Simulation summary

When H2O adsorbed on a full inhibitor layer of methanesulfonic acid (bound by MeSO3H + OH* → CH3SO3* + H2O; 3.4 per nm²) on a-SiO2 with a surface OH coverage of 4.1 per nm² (simulation cell cross-section 1.45 nm²) is calculated with transition-state theory on rev-vdW-DF2//r²SCAN+rVV10 (remark: r2SCAN+rVV10 missed its lab check on layers' densities and losses; one patch of a glass that a learned potential made; the slab has a lower form), the Arrhenius activation energy of molecular desorption at 250 °C is 0.43 eV, the 150 °C rate constant for desorption as the intact molecule, as log10(k/s⁻¹) is 10.2, the 250 °C rate constant for desorption as the intact molecule, as log10(k/s⁻¹) is 11.2, the 350 °C rate constant for desorption as the intact molecule, as log10(k/s⁻¹) is 11.8 and the 450 °C rate constant for desorption as the intact molecule, as log10(k/s⁻¹) is 12.3.
When a vacuum-separated ZrO2 (100) slab containing 10 cation planes and constructed from the tetragonal structure (space group P42/nmc) (clean slab, indexed to a 3.6 × 3.6 × 5.2 Å bulk cell) is calculated with r²SCAN+rVV10 (remark: not checked against measurements; it may have no barrier to the lower form; only metastable), the average bond distance in metal layer 1 counting inward from the surface (mean of top and bottom) is 2.135 Å, the average bond distance in metal layer 2 counting inward from the surface (mean of top and bottom) is 2.141 Å, the average bond distance in metal layer 3 counting inward from the surface (mean of top and bottom) is 2.180 Å, the average bond distance in metal layer 4 counting inward from the surface (mean of top and bottom) is 2.160 Å and the average bond distance in metal layer 5 counting inward from the surface (mean of top and bottom) is 2.164 Å.
When the reactant complex of the gas-phase abstraction Si(CH3)3(N(CH3)2) + OH → Si(CH3)3(N(CH2)(CH3)) + H2O (2S+1 = 2) is calculated with ωB97X-D3(BJ), the r_C–H (bond cleaved in the reaction) is 1.10 Å, the C-H Mayer bond order (bond broken by the reaction) is 0.95, the O–H distance (bond formed in the reaction) is 2.82 Å and the Mayer bond index of the O-H bond that the reaction creates is 0.00.
When a free-standing (001) film of 6 cation layers cut from tetragonal (P42/nmc) HfO2 (indexed on a 3.6 × 3.6 × 5.2 Å cell, at +1.5% biaxial strain, bare) is calculated with r²SCAN+rVV10 (remark: not checked against measurements; it may have no barrier to the lower form; only metastable), the cation interlayer distance d_1,2, counted from the surface and averaged over the two sides of the slab is 2.731 Å, the cation interlayer distance d_2,3, counted from the surface and averaged over the two sides of the slab is 2.564 Å and the cation interlayer distance d_3,4, counted from the surface and averaged over the two sides of the slab is 2.598 Å.
When oxygen-site selenium (Se_O) in GaInO4Zn (space group No. 10) (Ga and Zn ordered in rows, charge +1, spin 1/2, on the O site with 2 Ga and 2 Zn at a mean 2.03 Å, about Cs symmetry, nucleus: O with 2 Ga at 1.88 Å and 1 Zn at 2.03 Å, 2.92 Å from the atom with the most spin) is calculated with DD-PBE0 on HSE06 geometries (remark: this charge is never the stable one), the ¹⁷O isotropic hyperfine coupling constant is -22.0 MHz, the ¹⁷O anisotropic HFCC A_aniso (A∥ = A_iso + 2A_aniso) is -7.29 MHz, the ¹⁷O nuclear quadrupole coupling e²Qq/h is 6.39 MHz and the site spin magnetisation (Voronoi-cell integration) is 0.042 electrons.
We ran harmonic transition-state theory on r²SCAN+rVV10//rev-vdW-DF2 on the reaction Mo((CH3)3CN)2(N(CH3)2)2* → Mo((CH3)3CN)(N(CH3)2)2* + (CH3)3CN* on Mo(110) precovered with 4.6 O per nm² (cell cross-section 1.75 nm^2) (remark: the same calculation in rev-vdW-DF2 missed its lab check on clean surfaces' barriers; may be too fast, as any rise to the separated fragments isn't counted) and found that its log10 k_f(200 °C) in s⁻¹ is 7.9, its log10 k_f(300 °C) in s⁻¹ is 8.8, its log10 k_f(400 °C) in s⁻¹ is 9.5 and its log10 of the reactive uptake coefficient at 300 °C, excluding site blocking by the layer is 0.0.
We ran r²SCAN+rVV10 on InBr3 adsorbed on the hydroxylated (0001) surface of α-Al2O3, with 15.3 bridging OH groups per nm² (molecularly adsorbed at 0.73 per nm²) (remark: not checked against measurements; counts from the monomer, though the vapour can be largely dimers) and found that its energy of adsorption, negative when adsorption is favorable is -2.45 eV.
We ran transition-state theory on r²SCAN+rVV10 on the reaction MoCl5 → MoCl4* + Cl* at a full inhibitor layer of 1-hexene (bound by BuCHCH2 → C6H11* + ½ H2; 3.4 per nm²) on W(110) (clean surface) (surface cell area 1.48 nm², p = 10 Pa) (remark: not checked against measurements; from a constrained structure, not a true saddle; other bonds change too; the adsorbed precursor is ionized, so this holds only at about one per cell; the inhibitors move aside, over an unknown barrier; the rate leaves out the wait in a deeper state, so may be far too fast; the top may be a constrained point on the way into the layer; with estimated vibrations) and found that its common logarithm of the net per-site reaction rate in s⁻¹ at 250 °C, competition from other reactions ignored is 4.1, its common logarithm of the net per-site reaction rate in s⁻¹ at 400 °C, competition from other reactions ignored is 4.1 and its common logarithm of the net per-site reaction rate in s⁻¹ at 550 °C, competition from other reactions ignored is 4.0.
When the reaction Si-H* + B2H6 → Si-B2H5* + H2 (ligand exchange on a hydrogen-ended surface) on Si(100)-(2×1), with one H on each dimer atom (1.18 nm² cell) is calculated with transition-state theory on ωB97M-V//r²SCAN+rVV10 with a CCSD(T) cluster correction (remark: not checked against measurements; other bonds change too), the log10 of the rate coefficient in s⁻¹ for crossing the barrier out of the adsorbed state at 300 °C is -0.7 and the log10 of the rate coefficient in s⁻¹ for crossing the barrier out of the adsorbed state at 400 °C is 1.3.
When C6* chain cleavage to CCCCC* and C* on Ir(111) (chain-C6: a chain of bare carbon atoms) is calculated with harmonic transition-state theory on optB88-vdW//rev-vdW-DF2 (remark: the same calculation in rev-vdW-DF2 missed its lab check on barriers), the log10 k_f(200 °C) in s⁻¹ is -2.4, the log10 k_f(300 °C) in s⁻¹ is 0.3, the log10 k_f(400 °C) in s⁻¹ is 2.3 and the lg(k_rev/s⁻¹) at 300 °C, site-normalised, unit coverages is 0.6.
We ran HSE06 on a vacant silicon site (Va_Si) in beta-N4Si3 (space group No. 176) (charge-state-specific ground-state geometry) (remark: not checked against measurements) and found that its Ω_rel for q = -2 with E_F at the valence-band maximum is -1.2 Å³, its relaxation volume in charge state -2 with the Fermi level at the conduction band minimum is -5.6 Å³, its biaxial strain coefficient of the formation energy ((001) plane, tensile strain positive) in charge state -2, Fermi energy at the valence-band maximum is 118 meV/%, its strain derivative of the defect formation energy for uniaxial stress along [100] (tensile strain positive), charge state -2, E_F at the VBM, minimum over defect orientations is -36 meV/% and its maximum strain derivative of the defect formation energy over orientations, uniaxial tension along [100], charge state -2, Fermi level at the VBM is 98 meV/%.
When aniline adsorbed on hydroxylated wurtzite ZnO(10-10), with 3.0 terminal OH, 3.0 bridging OH and 3.0 H2O per nm² (molecularly adsorbed at 0.75 per nm²) is calculated with HSE06-D3//r²SCAN+rVV10 (remark: not checked against measurements), the energy of adsorption, negative when adsorption is favorable is -0.90 eV.
We ran B3LYP-D4/C-PCM with no outer waters on the monocation [Ru(C6H4N3)(H2O)5]⁺ in water solution (octahedral, singlet, ligand bound by 1 ring N; ligand, in any protonation state: benzotriazole) and found that its harmonic wavenumber of the highest-frequency mode is 3818 cm^-1.
We ran PBEsol on HSE06 geometries on gallium-site manganese (Mn_Ga) in monoclinic Ga2O3 (charge 0, spin 2, on the Ga site with 6 O at a mean 2.00 Å, about C1 symmetry, nucleus: Ga with 6 O at 1.94 to 2.07 Å, 3.06 Å from the atom with the most spin, mean of 2 alike) and found that its ⁶⁹Ga quadrupole coupling constant is 10.4 MHz and its site spin magnetisation (Voronoi-cell integration) is 0.004 electrons.
We ran r²SCAN on a Zn atom (bonded to 5 O; 3.94 Å from the defect) at an O vacancy holding one H (charge +1; as H on metal; the missing O was bonded to 3 Ga; nearest metals Ga at 1.7 Å, Ga at 1.9 Å, Ga at 2.0 Å, Zn at 3.5 Å and Zn at 3.5 Å) in amorphous oxide with a metal composition of In:Ga:Zn = 1:3:2 (remark: not checked against measurements; a learned potential made the glass; without the cell's charged background, about 0.2 eV higher per unit of positive charge; with the core hole its sign may differ) and found that its Zn 1s binding energy shift in the initial-state approximation, relative to the Zn mean in the pristine film is -0.33 eV and its initial-state zinc 1s core-electron binding energy minus that of the same atom without the defect is -0.05 eV.
When the acid dissociation [Cu(OH)3(H2O)] ⇌ [Cu(OH)4]⁻ + H⁺ in water is calculated with ωB97M-V/SMD//B3LYP-D4 with no outer waters and a literature proton hydration energy (remark: this method missed its lab check; the method's mean absolute error on like measurements is 4.1 log units), the pK_a at 25 °C is 2.0 and the standard Gibbs free energy change for the reaction at 25 °C is 11.4 kJ mol⁻¹.
When a free-standing (010) film of 6 cation layers cut from polar orthorhombic (Pca21) Hf0.5Zr0.5O2 (polar axis c, Hf and Zr in alternate planes, 1×2 cell, bare) is calculated with r²SCAN on r²SCAN+rVV10 geometries (remark: not checked against measurements; it may have no barrier to the lower form; only metastable), the surface formation energy (mean of both faces) is 1.96 J/m^2, the excess energy over the monoclinic bulk crystal (space group P21/c) is 596.6 meV per cation and the size of the vacuum-level shift from one face to the other is 0.00 eV.
When the gas-phase dissociative electron attachment e⁻ + ReO2(OH) → ReO(OH) + O⁻ is calculated with B2GP-PLYP-D3(BJ)//ωB97X-D3(BJ) (remark: not checked against measurements), the thermochemical onset at 0 K is 5.80 eV.
When the reaction Hf-N + NH3 → Hf-NH2 + H-N of one molecule with one Hf-N bond in amorphous Hf2Si2O5N2 (at one 2.01 Å bond picked for a low transition state and for a low product, with the attacked Hf bonded to 4 O and 2 N, and the leaving N to 2 Si and 1 Hf at angles of 121° and 138° to the bond) is calculated with rev-vdW-DF2 on r²SCAN+rVV10 geometries (remark: barely checked against measurements; a learned potential made the glass; other bonds change too; probably about 0.2 eV too low, to judge by coupled cluster on molecules; the search is unsure in glasses with a metal; the attacked bond doesn't fully break; a higher saddle may lie on the way), the ΔE‡ (relative to the separated gas molecule and glass) is -0.10 eV.
When the formation of cyclo[CH(SiCl2)CHCHCHCH]* and Cl* from cyclo[CH(SiCl3)CHCHCHCH]* on the Si termination of PtSi(011) (lattice constants b < a < c) is calculated with harmonic transition-state theory on RPBE//rev-vdW-DF2, the log10 k_f(200 °C) in s⁻¹ is 1.3, the log10 k_f(300 °C) in s⁻¹ is 3.3, the log10 k_f(400 °C) in s⁻¹ is 4.8, the lg(k_rev/s⁻¹) at 300 °C, site-normalised, unit coverages is -0.6 and the log10 of the reactive sticking probability at 300 °C is -8.2.
We ran LAK on r²SCAN geometries on an O atom (bonded to 2 In and 2 Zn; 2.92 Å from the defect) at interstitial H (charge -1; as a hydroxyl; nearest metals Zn at 2.4 Å, Zn at 2.4 Å, Zn at 2.5 Å, Ga at 2.8 Å and In at 3.0 Å) in amorphous In-Ga-Zn oxide (In:Ga:Zn = 1:1:2) (remark: such values missed their lab check; a learned potential made the glass; it may ionize in a larger cell; metals trap two of the electrons, and in HSE06 such forms are almost never as stable as charge +1) and found that its ¹⁷O quadrupole coupling C_Q (eQV_zz/h) is 2.69 MHz.
We ran r²SCAN+rVV10 on a surface Ru atom (bonded to H and 9 Ru, and to Si of the adsorbate; 1.1 Å below the adsorbate-free surface's top heavy atom) beside reacted SiH2I2 (split into HISi (on O and Ru), H (on Ru) and I (on Ru)) on 0.25 ML O(hcp)/Ru(0001)-(2×2) (coverage = 0.99/nm2) (remark: other products may be lower) and found that its Ru–H bond length is 1.81 Å, its shortest Ru–Ru bond length is 2.61 Å, its longest Ru-Ru bond distance is 2.77 Å and its Ru–Si bond length to the adsorbate is 2.38 Å.
When dissociative ionization of gaseous Sb(CF3)2 by electron impact to give Sb(CF3) + CF3⁺ + 2 e⁻ is calculated with ωB97M-V//ωB97X-D3(BJ) (remark: not checked against measurements), the thermochemical onset at 0 K is 11.16 eV.
We ran r²SCAN-D4//ωB97X-D3(BJ) on the reactant complex of the gas-phase reaction SiCl3(CH2CH2CH3) + Si(OSiH3)3 → SiCl2(CH2CH2CH3) + SiCl(OSiH3)3 (doublet; second reactant: a molecular model of an E′ centre, which is a threefold Si with an unpaired electron; surface modeled: silica) (remark: not checked against measurements) and found that its ΔH_298 with respect to the isolated reactants is -21.4 kJ mol⁻¹.
When interstitial H (charge 0; as H on metal; nearest metals Zn at 1.9 Å, Ga at 2.7 Å, Ga at 3.0 Å, Ga at 3.2 Å and Zn at 3.4 Å) in amorphous oxide with a metal composition of In:Ga:Zn = 1:2:1 is calculated with HSE06 on r²SCAN geometries (remark: not checked against measurements; a learned potential made the glass; the structure isn't a minimum in HSE06; this form is never the stable one in HSE06), the root-mean-square width of the entire electron spin resonance spectrum arising from indium, gallium and hydrogen hyperfine interactions is 21.4 mT, the RMS field spread σ_B of the whole In, Ga and H EPR hyperfine pattern about its center of gravity (largest single-nucleus contribution excluded) is 1.8 mT and the spin participation ratio (as a fraction of a cell of about 170 atoms) is 0.016.
We ran rev-vdW-DF2 on surface-bound SiHCH3 on IrSi (011) in the b < a < c axis setting, Si-terminated and found that its closest Si(ads)–Ir(surf) contact is 2.38 Å, its d(C–H) in the adsorbate is 1.10 Å, its d(C–Si) in the adsorbate is 1.88 Å and its d(Si–H) in the adsorbate is 1.51 Å.
We ran scalar-relativistic PBE0 on an isolated pair of neutral C and Ni atoms (lowest electronic state found, classical scattering by the repulsive part of the potential, by centre-of-mass energy) (remark: not checked against measurements) and found that its momentum-transfer cross section at 100 eV is 1.77 Å², its momentum-transfer cross section at 300 eV is 1.05 Å², its momentum-transfer cross section at 1000 eV is 0.506 Å² and its momentum-transfer cross section at 3000 eV is 0.209 Å².
We ran r²SCAN with HSE06 band edges on arsenic in an interstitial position (As_i) in sellaite (F2Mg) (under the most favourable growth conditions for the dopant, Δμ_As = 0 eV relative to the elemental phase) (remark: a lower state may be missing; an unsure finite-size correction; not checked against measurements) and found that its ΔE_f(q = +5) with the Fermi energy at the VBM is -7.75 eV, its ΔE_f(q = +4) with the Fermi energy at the VBM is -6.67 eV, its ΔE_f(q = +3) with the Fermi energy at the VBM is -6.43 eV, its ΔE_f(q = +2) with the Fermi energy at the VBM is -3.16 eV and its ΔE_f(q = -3) with the Fermi energy at the VBM is 30.87 eV.
When *Mo(NH3)F6 → *MoF6 + *NH3 on β-Mo2N(001) (Mo/N-terminated) is calculated with rev-vdW-DF2, the d(Mo–N) at the transition state for the bond being cleaved is 3.40 Å, the modulus of the imaginary harmonic frequency of the transition structure on a rigid slab is 76 cm^-1, the Q_ads^TS (Bader, net) is -1.58 e and the ZPVE correction to the forward barrier height is -0.09 eV.
We ran PBE0-D3(BJ)//ωB97X-D3(BJ) on the gas-phase dissociative electron attachment e⁻ + MgH(NMe2) → MgH + NMe2⁻ (remark: not checked against measurements) and found that its thermochemical onset at 0 K is 2.30 eV.
When the gas-phase dissociative electron attachment e⁻ + AlH2(SiMe3) → AlH(SiMe3) + H⁻ is calculated with B2GP-PLYP-D3(BJ)//ωB97X-D3(BJ) (remark: not checked against measurements), the thermochemical onset at 0 K is 2.88 eV.
When *AlH3I → *AlH2I + *H on Al3Ti(110) (Al-terminated) is calculated with harmonic transition-state theory on rev-vdW-DF2 (remark: this method missed its lab check on barriers), the log10 k_f(200 °C) in s⁻¹ is 12.6, the log10 k_f(300 °C) in s⁻¹ is 12.8, the log10 k_f(400 °C) in s⁻¹ is 12.9 and the lg(k_rev/s⁻¹) at 300 °C, site-normalised, unit coverages is 12.1.